Computed values

With DFT (r2SCAN), we obtain for AgCu2Al (space group R3m, No. 160) a mean atomic volume of 13.7 Å^3/atom.

With PET-OMat-S (machine-learned potential), we obtain for Fe2Co3Ni3 (space group Pmmm, No. 47) a mean atomic volume of 11.0 Å^3/atom.

With LAK, we obtain for TaSiCSn (space group Pmm2, No. 25) (at 20 gigapascals) (remark: doubtful) a ⟨v_F⟩ of 5.235 10⁵ m/s.

Calculations on Ti2VS4Se2 (space group P3m1, No. 156) (ε_biax = -3% in the (0001) plane) with hybrid DFT (HSE06) yield a theoretical E_g of 0.00 eV.

With DFT (r2SCAN), we obtain for YScSi2O7 (space group C2, No. 5) a theoretical E_g of 5.37 eV.

Calculations on In2BP2As (space group Imm2, No. 44) with rSCAN yield a theoretical E_g (direct) of 0.886 eV.

Calculations on ordered NiGe0.5Si0.5 (space group Pmn21, No. 31) with DFT (PBEsol) yield a mean atomic volume of 12.5 Å^3/atom.

With DFT (PBEsol), we obtain for ordered CuIn0.5Ga0.5O2 (space group C2/m, No. 12) a lowest zone-center optical phonon frequency (negative if imaginary) of 94.88 cm⁻¹.

With PW91, we obtain for Mn3FeNi12 (space group P4/mmm, No. 123) a magnetization M of 1.16 μB per atom.

With DFT (PBEsol), we obtain for ordered Sn0.5Ge0.5Se0.5Te0.5 (space group Pmm2, No. 25) ((001) plane strained biaxially by +1.5%, remaining dimensions unchanged) a mean nearest-neighbour distance of 2.841 angstrom, a d_min(Te–first shell) of 3.008 angstrom and a distance from Te to its farthest first-shell neighbor of 3.126 angstrom.

With DFT (PBE), we obtain for TiNbMo4 (space group P2/m, No. 10) (at 1.5 gigapascals) a theoretical E_g of 0.00 eV.

With HSE03, we obtain for AgDyO2 (space group I41/amd, No. 141) a largest local magnetic moment (spin contribution) of 4.940 Bohr magnetons.